Relaxed structures from a DFT study of Ni at the coincidence interface of Rh(111) with TiN(001)

They can include metastable forms and reference structures, such as a clean host or a free molecule. Learned potentials proposed many of the starting structures, and made any amorphous part.

A periodic cell (N44NiRh95Ti44), relaxed in r2SCAN with the first 38 atoms held:
184
Lattice="-2.6874 9.3093 0 -10.7495 0 0 0.4083 1.3822 21.9983" pbc="T T T"
N -6.881 10.196 18.382
Ti -6.222 1.343 18.542
N -8.317 1.757 18.542
N -1.761 2.547 18.546
Ti -3.831 2.932 18.534
N -5.904 3.469 18.491
Ti -7.936 3.831 18.547
N -10.029 4.297 18.529
N -3.457 5.067 18.523
Ti -5.543 5.539 18.524
N -7.606 6.022 18.494
N -11.761 6.814 18.474
N -5.158 7.612 18.507
Ti -7.256 8.15 18.543
N -9.307 8.539 18.509
Ti -4.852 9.744 18.547
Ti -10.439 2.173 18.62
Ti -1.404 4.754 18.635
Ti -9.648 6.369 18.592
Ti -3.11 7.27 18.577
Ti -11.348 8.917 18.623
N -2.752 9.334 18.558
Rh -2.211 2.111 20.636
Rh -3.568 4.478 20.612
Rh -7.611 6.613 20.608
Rh -4.902 6.829 20.635
Rh -8.946 8.991 20.632
Rh -7.676 2.021 20.659
Rh -6.253 4.283 20.658
Rh -3.489 9.085 20.696
Rh -4.891 2.052 20.825
Rh -9.053 4.38 20.77
Rh -6.227 9.084 20.819
Rh -2.175 6.724 20.885
Rh -10.283 2.064 21.022
Rh -0.878 4.394 21.004
Rh -10.323 6.718 20.964
Rh -11.631 9.037 21.001
Rh -6.702 4.519 0.904
Rh -8.058 6.841 0.941
Rh -8.061 2.203 0.961
Rh -5.356 2.214 0.966
Rh -2.694 2.219 1.026
Rh -4.026 4.57 0.961
Rh -5.352 6.888 0.979
Rh -9.414 9.172 0.954
Rh -6.701 9.205 0.993
Rh -9.379 4.539 1.056
Rh -10.711 6.881 1.128
Rh -2.667 6.859 1.105
Rh -4.025 9.189 1.056
Rh -10.711 2.212 1.165
Rh -1.314 4.533 1.157
Rh -12.052 9.206 1.152
Rh -5.379 3.753 3.14
Rh -6.709 1.427 3.18
Rh -4.045 1.425 3.18
Rh -1.348 1.423 3.242
Rh -8.035 3.753 3.202
Rh -2.706 3.753 3.224
Rh -6.719 6.073 3.154
Rh -4.049 6.081 3.199
Rh -8.062 8.403 3.179
Rh -5.388 8.408 3.189
Rh -9.363 1.434 3.292
Rh -10.713 3.758 3.293
Rh -12.067 6.084 3.278
Rh -9.372 6.083 3.253
Rh -10.712 8.415 3.284
Rh -2.675 8.407 3.255
Rh -5.401 0.64 5.406
Rh -2.702 0.635 5.377
Rh 0.013 0.648 5.423
Rh -6.734 2.961 5.425
Rh -4.057 2.963 5.376
Rh -1.342 2.966 5.402
Rh -5.402 5.292 5.365
Rh -2.683 5.293 5.382
Rh -6.746 7.621 5.375
Rh -4.031 7.617 5.375
Rh -8.044 0.645 5.5
Rh -9.389 2.975 5.489
Rh -10.73 5.309 5.481
Rh -8.067 5.293 5.455
Rh -12.07 7.639 5.459
Rh -9.397 7.627 5.503
Rh -2.714 2.174 7.542
Rh -4.047 4.523 7.503
Rh -2.694 6.829 7.542
Rh -5.398 6.857 7.504
Rh -6.75 9.175 7.543
Rh -4.04 9.159 7.533
Rh -10.775 2.184 7.598
Rh -5.392 2.171 7.596
Rh -6.733 4.5 7.604
Rh -1.36 4.503 7.561
Rh -12.102 9.178 7.646
Rh -8.041 2.196 7.744
Rh -9.392 4.529 7.731
Rh -8.071 6.835 7.691
Rh -10.748 6.864 7.72
Rh -9.395 9.162 7.786
Ni -4.027 1.4 9.61
Rh -5.326 3.722 9.721
Rh -2.72 3.714 9.735
Rh -4.067 6.054 9.699
Rh -5.392 8.395 9.678
Rh -9.507 1.396 9.819
Rh -1.41 1.38 9.81
Rh -10.852 3.708 9.777
Rh -6.666 6.028 9.78
Rh -1.443 6.017 9.784
Rh -2.754 8.364 9.795
Rh -10.85 8.435 10.048
Rh -7.959 8.36 10.006
Rh -6.623 1.387 10.079
Rh -8.092 3.722 10.09
Rh -9.47 6.09 10.097
Ti -4.11 0.868 12.049
Ti -3.427 5.104 11.983
Ti -5.102 7.59 12.005
Ti -8.36 1.764 12.113
Ti -1.711 2.664 12.059
Ti -5.869 3.432 12.102
Ti -10.058 4.275 12.109
Ti -7.596 5.979 12.115
Ti -11.792 6.846 12.094
Ti -2.727 9.454 12.103
N -6.257 1.336 12.182
N -7.96 3.864 12.206
N -9.667 6.38 12.203
N -7.242 8.098 12.153
Ti -9.325 8.543 12.163
N -11.369 8.922 12.177
N -4.773 9.804 12.233
N -10.404 2.195 12.319
N -3.795 3.004 12.278
N -1.37 4.723 12.334
N -5.504 5.534 12.289
N -3.072 7.243 12.296
N -4.173 0.896 14.221
Ti -6.255 1.332 14.283
N -8.331 1.745 14.273
Ti -10.414 2.179 14.338
N -1.732 2.594 14.301
Ti -3.795 3.012 14.283
N -5.886 3.437 14.264
Ti -7.969 3.86 14.312
N -10.044 4.29 14.291
Ti -1.374 4.732 14.314
N -3.442 5.126 14.305
Ti -5.513 5.556 14.289
N -7.6 5.979 14.262
Ti -9.68 6.388 14.302
N -11.754 6.829 14.277
Ti -3.086 7.253 14.293
N -5.154 7.67 14.257
Ti -7.225 8.098 14.274
N -9.311 8.517 14.258
Ti -11.394 8.93 14.314
N -2.71 9.366 14.282
Ti -4.779 9.778 14.28
N -6.262 1.33 16.41
Ti -8.34 1.739 16.411
Ti -1.738 2.584 16.435
N -3.814 3.007 16.43
Ti -5.893 3.453 16.382
N -7.97 3.865 16.432
Ti -10.045 4.28 16.438
Ti -3.441 5.11 16.442
N -5.523 5.549 16.433
Ti -7.607 6.007 16.39
N -9.678 6.406 16.433
Ti -11.756 6.823 16.435
Ti -5.155 7.642 16.4
N -7.235 8.094 16.41
Ti -9.315 8.531 16.376
N -11.392 8.942 16.45
Ti -2.719 9.358 16.425
N -4.791 9.771 16.43
Ti -6.861 10.194 16.351
N -10.411 2.164 16.48
N -1.371 4.696 16.478
N -3.083 7.234 16.455

A periodic cell (N44NiRh95Ti44, net moment 0.9 μB), relaxed in r2SCAN with the first 38 atoms held:
184
Lattice="-2.6874 9.3093 0 -10.7495 0 0 0.4083 1.3822 21.9983" pbc="T T T"
N -6.881 10.196 18.382
Ti -6.222 1.343 18.542
N -8.317 1.757 18.542
N -1.761 2.547 18.546
Ti -3.831 2.932 18.534
N -5.904 3.469 18.491
Ti -7.936 3.831 18.547
N -10.029 4.297 18.529
N -3.457 5.067 18.523
Ti -5.543 5.539 18.524
N -7.606 6.022 18.494
N -11.761 6.814 18.474
N -5.158 7.612 18.507
Ti -7.256 8.15 18.543
N -9.307 8.539 18.509
Ti -4.852 9.744 18.547
Ti -10.439 2.173 18.62
Ti -1.404 4.754 18.635
Ti -9.648 6.369 18.592
Ti -3.11 7.27 18.577
Ti -11.348 8.917 18.623
N -2.752 9.334 18.558
Rh -2.211 2.111 20.636
Rh -3.568 4.478 20.612
Rh -7.611 6.613 20.608
Rh -4.902 6.829 20.635
Rh -8.946 8.991 20.632
Rh -7.676 2.021 20.659
Rh -6.253 4.283 20.658
Rh -3.489 9.085 20.696
Rh -4.891 2.052 20.825
Rh -9.053 4.38 20.77
Rh -6.227 9.084 20.819
Rh -2.175 6.724 20.885
Rh -10.283 2.064 21.022
Rh -0.878 4.394 21.004
Rh -10.323 6.718 20.964
Rh -11.631 9.037 21.001
Rh -6.687 4.529 0.902
Rh -8.045 6.854 0.941
Rh -8.047 2.213 0.959
Rh -5.342 2.226 0.961
Rh -2.682 2.229 1.027
Rh -9.365 4.551 1.046
Rh -4.014 4.578 0.962
Rh -5.338 6.899 0.975
Rh -9.401 9.182 0.956
Rh -6.687 9.215 0.988
Rh -10.698 6.892 1.122
Rh -2.655 6.867 1.104
Rh -12.038 9.217 1.146
Rh -4.014 9.198 1.057
Rh -10.697 2.223 1.159
Rh -1.301 4.543 1.156
Rh -5.362 3.767 3.141
Rh -6.7 6.087 3.148
Rh -6.69 1.443 3.177
Rh -4.028 1.44 3.174
Rh -1.329 1.438 3.236
Rh -8.016 3.771 3.191
Rh -2.686 3.767 3.222
Rh -9.351 6.101 3.245
Rh -4.033 6.095 3.196
Rh -8.042 8.418 3.18
Rh -5.372 8.422 3.188
Rh -2.657 8.421 3.248
Rh -9.343 1.45 3.287
Rh -10.69 3.775 3.282
Rh -12.048 6.102 3.275
Rh -10.692 8.432 3.276
Rh -10.709 0.667 5.412
Rh -5.379 0.661 5.405
Rh -2.68 0.654 5.369
Rh -6.71 2.984 5.421
Rh -4.036 2.986 5.369
Rh -1.31 2.989 5.388
Rh -8.042 5.316 5.449
Rh -5.38 5.316 5.366
Rh -2.661 5.311 5.375
Rh -6.725 7.645 5.382
Rh -4.009 7.636 5.369
Rh -12.045 7.656 5.445
Rh -8.021 0.666 5.495
Rh -9.358 2.997 5.475
Rh -10.701 5.331 5.468
Rh -9.375 7.649 5.5
Rh -2.668 2.211 7.505
Rh -4.019 4.55 7.5
Rh -1.322 4.531 7.546
Rh -5.369 6.881 7.507
Rh -2.663 6.852 7.532
Rh -6.723 9.202 7.549
Rh -4.01 9.181 7.52
Rh -10.724 2.201 7.585
Rh -5.373 2.207 7.58
Rh -6.708 4.526 7.605
Rh -12.078 9.206 7.635
Rh -9.362 4.552 7.723
Rh -10.723 6.891 7.71
Rh -8.047 6.86 7.692
Rh -8.02 2.218 7.754
Rh -9.376 9.189 7.787
Ni -9.443 1.428 9.714
Rh -3.969 1.447 9.707
Rh -1.311 1.415 9.743
Rh -2.665 3.748 9.715
Rh -5.305 3.766 9.735
Rh -4.029 6.085 9.697
Rh -5.348 8.407 9.69
Rh -10.803 3.718 9.755
Rh -6.652 6.055 9.786
Rh -1.401 6.051 9.768
Rh -2.712 8.409 9.76
Rh -7.954 8.37 10.019
Rh -10.848 8.506 10.041
Rh -6.655 1.418 10.068
Rh -8.095 3.725 10.089
Rh -9.458 6.114 10.095
Ti -1.731 2.631 12.007
Ti -3.435 5.085 11.971
Ti -5.114 7.578 12.017
Ti -4.129 0.841 12.077
Ti -8.385 1.75 12.121
Ti -5.877 3.421 12.093
Ti -10.071 4.269 12.097
Ti -7.605 5.972 12.121
Ti -11.804 6.851 12.083
Ti -2.746 9.44 12.057
N -6.273 1.33 12.185
N -7.973 3.855 12.203
N -9.68 6.375 12.199
N -7.252 8.085 12.166
Ti -9.333 8.538 12.165
N -11.389 8.932 12.164
N -10.414 2.171 12.312
N -3.805 3.002 12.305
N -1.381 4.706 12.33
N -5.513 5.524 12.293
N -3.084 7.23 12.303
N -4.787 9.78 12.28
N -6.87 10.198 14.243
Ti -6.268 1.331 14.289
N -8.341 1.741 14.268
Ti -10.43 2.175 14.33
N -1.739 2.584 14.307
Ti -3.797 3.002 14.284
N -5.895 3.429 14.267
Ti -7.98 3.856 14.308
N -10.055 4.282 14.286
Ti -1.382 4.721 14.303
N -3.448 5.118 14.311
Ti -5.519 5.541 14.292
N -7.609 5.97 14.263
Ti -9.692 6.381 14.299
N -11.762 6.822 14.274
Ti -3.091 7.243 14.293
N -5.161 7.658 14.267
Ti -7.236 8.084 14.286
N -9.322 8.511 14.258
Ti -11.409 8.928 14.314
N -2.719 9.356 14.285
Ti -4.778 9.767 14.286
N -6.267 1.327 16.413
Ti -8.347 1.736 16.405
Ti -1.739 2.582 16.443
N -3.817 3.004 16.435
Ti -5.898 3.449 16.387
N -7.975 3.861 16.431
Ti -10.051 4.277 16.438
Ti -3.442 5.106 16.445
N -5.526 5.545 16.435
Ti -7.613 6.004 16.39
N -9.683 6.402 16.432
Ti -11.76 6.819 16.434
Ti -5.158 7.637 16.403
N -7.24 8.09 16.414
Ti -9.321 8.528 16.374
N -11.396 8.939 16.449
Ti -2.721 9.356 16.431
N -4.794 9.767 16.438
Ti -6.866 10.187 16.358
N -10.416 2.159 16.481
N -1.374 4.692 16.477
N -3.085 7.23 16.457

A periodic cell (N44NiRh95Ti44), relaxed in r2SCAN with the first 38 atoms held:
184
Lattice="-2.6874 9.3093 0 -10.7495 0 0 0.4083 1.3822 21.9983" pbc="T T T"
N -6.881 10.196 18.382
Ti -6.222 1.343 18.542
N -8.317 1.757 18.542
N -1.761 2.547 18.546
Ti -3.831 2.932 18.534
N -5.904 3.469 18.491
Ti -7.936 3.831 18.547
N -10.029 4.297 18.529
N -3.457 5.067 18.523
Ti -5.543 5.539 18.524
N -7.606 6.022 18.494
N -11.761 6.814 18.474
N -5.158 7.612 18.507
Ti -7.256 8.15 18.543
N -9.307 8.539 18.509
Ti -4.852 9.744 18.547
Ti -10.439 2.173 18.62
Ti -1.404 4.754 18.635
Ti -9.648 6.369 18.592
Ti -3.11 7.27 18.577
Ti -11.348 8.917 18.623
N -2.752 9.334 18.558
Rh -2.211 2.111 20.636
Rh -3.568 4.478 20.612
Rh -7.611 6.613 20.608
Rh -4.902 6.829 20.635
Rh -8.946 8.991 20.632
Rh -7.676 2.021 20.659
Rh -6.253 4.283 20.658
Rh -3.489 9.085 20.696
Rh -4.891 2.052 20.825
Rh -9.053 4.38 20.77
Rh -6.227 9.084 20.819
Rh -2.175 6.724 20.885
Rh -10.283 2.064 21.022
Rh -0.878 4.394 21.004
Rh -10.323 6.718 20.964
Rh -11.631 9.037 21.001
Rh -6.686 4.53 0.902
Rh -8.044 6.855 0.944
Rh -8.046 2.214 0.96
Rh -5.341 2.226 0.962
Rh -2.682 2.229 1.027
Rh -9.363 4.552 1.046
Rh -4.013 4.58 0.96
Rh -5.337 6.901 0.976
Rh -9.399 9.183 0.959
Rh -6.687 9.215 0.992
Rh -10.696 6.893 1.122
Rh -2.654 6.869 1.105
Rh -12.036 9.218 1.146
Rh -4.013 9.2 1.06
Rh -10.697 2.224 1.159
Rh -1.3 4.544 1.154
Rh -5.358 3.77 3.138
Rh -6.697 6.088 3.15
Rh -6.687 1.445 3.18
Rh -4.026 1.442 3.176
Rh -1.327 1.442 3.24
Rh -8.014 3.772 3.193
Rh -2.686 3.772 3.22
Rh -9.348 6.101 3.245
Rh -4.03 6.098 3.196
Rh -8.041 8.419 3.189
Rh -5.368 8.423 3.194
Rh -2.654 8.424 3.249
Rh -9.341 1.452 3.284
Rh -10.69 3.778 3.281
Rh -12.046 6.101 3.274
Rh -10.69 8.433 3.277
Rh -10.708 0.671 5.413
Rh -5.372 0.663 5.41
Rh -2.676 0.659 5.374
Rh -6.706 2.988 5.425
Rh -4.032 2.991 5.369
Rh -1.309 2.999 5.391
Rh -5.375 5.319 5.367
Rh -2.656 5.317 5.376
Rh -6.719 7.647 5.386
Rh -4.005 7.641 5.37
Rh -12.042 7.661 5.447
Rh -8.017 0.668 5.492
Rh -9.356 3.003 5.471
Rh -10.698 5.337 5.47
Rh -8.037 5.32 5.451
Rh -9.368 7.651 5.501
Rh -2.663 2.216 7.507
Rh -4.011 4.554 7.504
Rh -2.658 6.85 7.535
Rh -5.36 6.883 7.51
Rh -4.004 9.18 7.524
Rh -10.729 2.221 7.569
Rh -5.364 2.209 7.578
Rh -6.7 4.532 7.612
Rh -1.322 4.559 7.566
Rh -12.07 9.198 7.631
Rh -6.714 9.203 7.554
Rh -8.006 2.223 7.735
Rh -9.359 4.562 7.723
Rh -10.719 6.891 7.718
Rh -8.036 6.864 7.697
Rh -9.364 9.185 7.786
Rh -1.313 1.418 9.745
Rh -3.964 1.453 9.709
Rh -5.289 3.76 9.742
Rh -2.657 3.764 9.715
Ni -12.14 6.073 9.679
Rh -3.996 6.074 9.702
Rh -5.338 8.404 9.692
Rh -9.46 1.429 9.797
Rh -10.815 3.745 9.755
Rh -6.628 6.059 9.794
Rh -2.699 8.369 9.776
Rh -10.838 8.434 10.034
Rh -7.949 8.367 10.023
Rh -6.657 1.405 10.075
Rh -8.066 3.76 10.092
Rh -9.507 6.097 10.099
Ti -1.736 2.629 12.002
Ti -3.447 5.073 11.969
Ti -5.116 7.577 12.019
Ti -4.133 0.844 12.074
Ti -8.373 1.755 12.115
Ti -5.878 3.421 12.105
Ti -10.077 4.266 12.103
Ti -7.609 5.971 12.113
Ti -11.808 6.826 12.095
Ti -2.745 9.448 12.082
N -6.274 1.329 12.188
N -7.975 3.853 12.207
N -9.683 6.369 12.198
N -7.254 8.083 12.165
Ti -9.337 8.531 12.162
N -11.383 8.913 12.173
N -10.426 2.185 12.318
N -3.808 2.995 12.308
N -1.389 4.722 12.319
N -5.517 5.524 12.292
N -3.076 7.223 12.272
N -4.787 9.781 12.282
N -6.871 10.195 14.244
Ti -6.27 1.325 14.293
N -8.344 1.737 14.275
Ti -10.426 2.171 14.332
N -1.741 2.585 14.308
Ti -3.8 3.001 14.287
N -5.897 3.428 14.269
Ti -7.982 3.857 14.312
N -10.057 4.281 14.287
Ti -1.385 4.713 14.306
N -3.45 5.116 14.309
Ti -5.52 5.541 14.294
N -7.61 5.97 14.262
Ti -9.694 6.38 14.297
N -11.763 6.819 14.262
Ti -3.09 7.24 14.289
N -5.161 7.656 14.262
Ti -7.236 8.082 14.284
N -9.322 8.508 14.258
Ti -11.406 8.92 14.307
N -2.718 9.354 14.28
Ti -4.781 9.768 14.286
N -6.268 1.325 16.414
Ti -8.347 1.736 16.411
Ti -1.74 2.581 16.443
N -3.818 3.003 16.436
Ti -5.9 3.448 16.386
N -7.976 3.861 16.432
Ti -10.051 4.276 16.438
Ti -3.442 5.107 16.443
N -5.527 5.544 16.434
Ti -7.613 6.002 16.391
N -9.684 6.401 16.431
Ti -11.763 6.815 16.428
Ti -5.157 7.636 16.4
N -7.24 8.089 16.413
Ti -9.322 8.527 16.377
N -11.397 8.938 16.448
Ti -2.721 9.353 16.429
N -4.794 9.766 16.437
Ti -6.867 10.186 16.36
N -10.417 2.159 16.48
N -1.375 4.692 16.477
N -3.086 7.229 16.452

A periodic cell (N44NiRh95Ti44, net moment 1.9 μB), relaxed in r2SCAN with the first 38 atoms held:
184
Lattice="-2.6874 9.3093 0 -10.7495 0 0 0.4083 1.3822 21.9983" pbc="T T T"
N -6.881 10.196 18.382
Ti -6.222 1.343 18.542
N -8.317 1.757 18.542
N -1.761 2.547 18.546
Ti -3.831 2.932 18.534
N -5.904 3.469 18.491
Ti -7.936 3.831 18.547
N -10.029 4.297 18.529
N -3.457 5.067 18.523
Ti -5.543 5.539 18.524
N -7.606 6.022 18.494
N -11.761 6.814 18.474
N -5.158 7.612 18.507
Ti -7.256 8.15 18.543
N -9.307 8.539 18.509
Ti -4.852 9.744 18.547
Ti -10.439 2.173 18.62
Ti -1.404 4.754 18.635
Ti -9.648 6.369 18.592
Ti -3.11 7.27 18.577
Ti -11.348 8.917 18.623
N -2.752 9.334 18.558
Rh -2.211 2.111 20.636
Rh -3.568 4.478 20.612
Rh -7.611 6.613 20.608
Rh -4.902 6.829 20.635
Rh -8.946 8.991 20.632
Rh -7.676 2.021 20.659
Rh -6.253 4.283 20.658
Rh -3.489 9.085 20.696
Rh -4.891 2.052 20.825
Rh -9.053 4.38 20.77
Rh -6.227 9.084 20.819
Rh -2.175 6.724 20.885
Rh -10.283 2.064 21.022
Rh -0.878 4.394 21.004
Rh -10.323 6.718 20.964
Rh -11.631 9.037 21.001
Rh -6.697 4.528 0.908
Rh -8.056 6.847 0.938
Rh -8.055 2.206 0.966
Rh -5.353 2.22 0.961
Rh -2.693 2.223 1.023
Rh -9.376 4.543 1.048
Rh -4.023 4.574 0.958
Rh -5.348 6.894 0.975
Rh -9.411 9.176 0.953
Rh -6.698 9.209 0.993
Rh -10.708 6.886 1.124
Rh -2.664 6.864 1.103
Rh -12.048 9.21 1.148
Rh -4.024 9.193 1.054
Rh -10.711 2.215 1.164
Rh -1.311 4.539 1.154
Rh -5.373 3.759 3.135
Rh -6.714 6.081 3.149
Rh -6.702 1.433 3.181
Rh -4.04 1.43 3.176
Rh -1.343 1.43 3.237
Rh -8.03 3.763 3.191
Rh -2.701 3.761 3.219
Rh -9.365 6.093 3.246
Rh -4.045 6.09 3.195
Rh -8.055 8.41 3.182
Rh -5.386 8.416 3.189
Rh -9.356 1.441 3.285
Rh -10.705 3.769 3.282
Rh -12.063 6.091 3.273
Rh -10.706 8.423 3.281
Rh -2.67 8.414 3.251
Rh -5.382 0.643 5.415
Rh -2.695 0.643 5.377
Rh -10.728 0.66 5.415
Rh -6.725 2.974 5.417
Rh -4.049 2.971 5.366
Rh -1.329 2.979 5.388
Rh -8.057 5.307 5.445
Rh -5.396 5.306 5.36
Rh -2.677 5.304 5.375
Rh -6.738 7.646 5.386
Rh -4.028 7.629 5.371
Rh -8.032 0.655 5.495
Rh -9.376 2.986 5.473
Rh -10.72 5.322 5.472
Rh -12.062 7.649 5.453
Rh -9.386 7.639 5.498
Rh -2.701 2.187 7.504
Rh -4.043 4.537 7.496
Rh -2.689 6.841 7.537
Rh -5.397 6.883 7.498
Ni -6.748 9.186 7.516
Rh -4.035 9.169 7.519
Rh -10.754 2.206 7.575
Rh -5.385 2.182 7.563
Rh -6.724 4.515 7.595
Rh -1.351 4.516 7.551
Rh -12.093 9.186 7.638
Rh -8.027 2.207 7.735
Rh -9.379 4.549 7.724
Rh -10.74 6.872 7.716
Rh -8.056 6.858 7.674
Rh -9.373 9.172 7.771
Rh -4.018 1.388 9.646
Rh -5.421 8.409 9.641
Rh -5.334 3.745 9.724
Rh -2.709 3.73 9.724
Rh -4.066 6.061 9.691
Rh -9.493 1.408 9.802
Rh -1.369 1.406 9.756
Rh -10.841 3.716 9.764
Rh -1.44 6.035 9.773
Rh -6.677 6.051 9.771
Rh -2.764 8.371 9.79
Rh -10.861 8.432 10.043
Rh -7.999 8.362 9.966
Rh -6.679 1.394 10.066
Rh -8.094 3.738 10.088
Rh -9.483 6.086 10.095
Ti -1.723 2.646 12.027
Ti -3.43 5.097 11.977
Ti -5.105 7.593 11.958
Ti -4.125 0.849 12.069
Ti -8.365 1.757 12.118
Ti -5.868 3.423 12.092
Ti -10.066 4.269 12.107
Ti -7.593 5.98 12.115
Ti -11.794 6.845 12.092
Ti -9.322 8.533 12.149
Ti -2.738 9.451 12.092
N -6.262 1.332 12.181
N -7.964 3.859 12.205
N -9.668 6.376 12.201
N -7.234 8.087 12.175
N -11.373 8.919 12.178
N -10.414 2.188 12.316
N -3.799 3.006 12.298
N -1.374 4.714 12.332
N -5.505 5.532 12.293
N -3.076 7.24 12.292
N -4.78 9.785 12.27
N -6.865 10.202 14.238
Ti -6.262 1.326 14.289
N -8.335 1.741 14.274
Ti -10.42 2.174 14.335
N -1.735 2.589 14.306
Ti -3.796 3.009 14.283
N -5.889 3.433 14.267
Ti -7.971 3.859 14.31
N -10.048 4.286 14.289
Ti -1.377 4.726 14.309
N -3.443 5.124 14.308
Ti -5.513 5.553 14.287
N -7.601 5.974 14.263
Ti -9.682 6.385 14.3
N -11.757 6.825 14.276
Ti -3.091 7.251 14.289
N -5.155 7.663 14.27
Ti -7.226 8.086 14.282
N -9.313 8.512 14.256
Ti -11.396 8.925 14.312
N -2.712 9.361 14.284
Ti -4.778 9.772 14.286
N -6.264 1.328 16.413
Ti -8.342 1.738 16.409
Ti -1.738 2.583 16.44
N -3.815 3.006 16.433
Ti -5.895 3.45 16.386
N -7.971 3.863 16.431
Ti -10.047 4.278 16.438
Ti -3.441 5.11 16.444
N -5.524 5.547 16.434
Ti -7.609 6.005 16.39
N -9.68 6.404 16.433
Ti -11.757 6.82 16.434
Ti -5.156 7.64 16.407
N -7.236 8.091 16.415
Ti -9.317 8.529 16.377
N -11.393 8.94 16.449
Ti -2.718 9.356 16.428
N -4.792 9.768 16.436
Ti -6.864 10.19 16.356
N -10.413 2.162 16.48
N -1.371 4.694 16.477
N -3.083 7.232 16.455

A periodic cell (N44NiRh95Ti44), relaxed in r2SCAN with the first 38 atoms held:
184
Lattice="-2.6874 9.3093 0 -10.7495 0 0 0.4083 1.3822 21.9983" pbc="T T T"
N -6.881 10.196 18.382
Ti -6.222 1.343 18.542
N -8.317 1.757 18.542
N -1.761 2.547 18.546
Ti -3.831 2.932 18.534
N -5.904 3.469 18.491
Ti -7.936 3.831 18.547
N -10.029 4.297 18.529
N -3.457 5.067 18.523
Ti -5.543 5.539 18.524
N -7.606 6.022 18.494
N -11.761 6.814 18.474
N -5.158 7.612 18.507
Ti -7.256 8.15 18.543
N -9.307 8.539 18.509
Ti -4.852 9.744 18.547
Ti -10.439 2.173 18.62
Ti -1.404 4.754 18.635
Ti -9.648 6.369 18.592
Ti -3.11 7.27 18.577
Ti -11.348 8.917 18.623
N -2.752 9.334 18.558
Rh -2.211 2.111 20.636
Rh -3.568 4.478 20.612
Rh -7.611 6.613 20.608
Rh -4.902 6.829 20.635
Rh -8.946 8.991 20.632
Rh -7.676 2.021 20.659
Rh -6.253 4.283 20.658
Rh -3.489 9.085 20.696
Rh -4.891 2.052 20.825
Rh -9.053 4.38 20.77
Rh -6.227 9.084 20.819
Rh -2.175 6.724 20.885
Rh -10.283 2.064 21.022
Rh -0.878 4.394 21.004
Rh -10.323 6.718 20.964
Rh -11.631 9.037 21.001
Rh -6.699 4.52 0.903
Rh -8.057 6.845 0.942
Rh -8.059 2.204 0.96
Rh -5.354 2.216 0.964
Rh -2.692 2.22 1.024
Rh -4.025 4.571 0.961
Rh -5.35 6.89 0.978
Rh -9.412 9.171 0.956
Rh -6.699 9.205 0.993
Rh -9.378 4.543 1.051
Rh -10.71 6.881 1.132
Rh -2.665 6.859 1.106
Rh -4.023 9.189 1.057
Rh -10.709 2.214 1.163
Rh -1.312 4.534 1.157
Rh -12.05 9.206 1.153
Rh -5.377 3.755 3.142
Rh -6.716 6.073 3.15
Rh -6.707 1.429 3.178
Rh -4.043 1.428 3.174
Rh -1.345 1.425 3.24
Rh -8.033 3.756 3.194
Rh -2.704 3.755 3.223
Rh -4.048 6.082 3.2
Rh -8.059 8.406 3.187
Rh -5.386 8.408 3.192
Rh -9.36 1.436 3.29
Rh -10.709 3.761 3.287
Rh -12.066 6.084 3.281
Rh -9.367 6.085 3.257
Rh -10.71 8.415 3.287
Rh -2.673 8.407 3.256
Rh -10.734 0.649 5.419
Rh -5.396 0.641 5.401
Rh -2.699 0.636 5.374
Rh -6.731 2.966 5.425
Rh -4.056 2.97 5.372
Rh -1.335 2.973 5.394
Rh -5.4 5.296 5.37
Rh -2.687 5.292 5.386
Rh -6.744 7.625 5.384
Rh -4.03 7.617 5.377
Rh -8.041 0.646 5.498
Rh -9.382 2.98 5.481
Rh -10.728 5.312 5.482
Rh -8.063 5.297 5.45
Rh -12.07 7.637 5.461
Rh -9.395 7.627 5.51
Rh -2.697 2.189 7.513
Rh -4.061 4.515 7.528
Rh -2.697 6.825 7.544
Rh -5.395 6.855 7.513
Rh -6.746 9.179 7.546
Rh -4.034 9.158 7.531
Rh -10.76 2.192 7.583
Rh -5.4 2.188 7.579
Rh -6.73 4.5 7.616
Rh -1.359 4.509 7.562
Rh -12.097 9.176 7.64
Rh -8.036 2.198 7.737
Rh -9.388 4.534 7.727
Rh -8.065 6.834 7.705
Rh -10.746 6.865 7.722
Rh -9.392 9.164 7.785
Ni -5.345 3.719 9.638
Rh -4.016 1.437 9.688
Rh -2.72 3.721 9.74
Rh -4.066 6.031 9.705
Rh -5.379 8.386 9.689
Rh -9.486 1.402 9.808
Rh -1.36 1.398 9.772
Rh -10.845 3.709 9.779
Rh -6.646 6.002 9.789
Rh -1.439 6.027 9.786
Rh -2.747 8.357 9.79
Rh -7.962 8.335 10.019
Rh -10.839 8.443 10.045
Rh -6.649 1.416 10.068
Rh -8.058 3.73 10.086
Rh -9.47 6.085 10.098
Ti -1.714 2.646 12.043
Ti -3.408 5.112 11.999
Ti -5.102 7.595 12.011
Ti -4.122 0.849 12.074
Ti -8.362 1.765 12.115
Ti -5.852 3.444 12.097
Ti -10.067 4.274 12.1
Ti -7.603 5.98 12.122
Ti -11.786 6.853 12.096
Ti -2.733 9.451 12.086
N -6.264 1.34 12.178
N -7.961 3.86 12.2
N -9.669 6.378 12.203
N -7.243 8.091 12.163
Ti -9.327 8.544 12.163
N -11.371 8.925 12.18
N -10.41 2.192 12.319
N -3.804 3.026 12.27
N -1.364 4.718 12.336
N -5.501 5.526 12.261
N -3.071 7.249 12.299
N -4.776 9.791 12.272
N -4.175 0.898 14.236
N -5.887 3.437 14.248
Ti -6.26 1.34 14.282
N -8.334 1.746 14.273
Ti -10.416 2.177 14.335
N -1.734 2.592 14.301
Ti -3.793 3.009 14.28
Ti -7.969 3.861 14.303
N -10.044 4.288 14.29
Ti -1.374 4.729 14.314
N -3.44 5.128 14.303
Ti -5.512 5.55 14.286
N -7.6 5.976 14.26
Ti -9.682 6.384 14.304
N -11.754 6.829 14.278
Ti -3.083 7.255 14.296
N -5.154 7.665 14.262
Ti -7.229 8.092 14.283
N -9.313 8.518 14.259
Ti -11.396 8.931 14.317
N -2.71 9.364 14.286
Ti -4.774 9.775 14.286
N -6.263 1.33 16.41
Ti -8.34 1.739 16.41
Ti -1.738 2.585 16.437
N -3.815 3.008 16.429
Ti -5.892 3.454 16.376
N -7.971 3.864 16.429
Ti -10.047 4.279 16.439
Ti -3.441 5.109 16.439
N -5.523 5.548 16.43
Ti -7.608 6.006 16.387
N -9.679 6.405 16.434
Ti -11.755 6.822 16.434
Ti -5.156 7.639 16.4
N -7.235 8.093 16.412
Ti -9.316 8.531 16.377
Ti -2.718 9.359 16.431
N -4.791 9.77 16.436
Ti -6.864 10.192 16.355
N -10.412 2.163 16.481
N -1.37 4.695 16.478
N -3.083 7.234 16.456
N -11.392 8.943 16.451
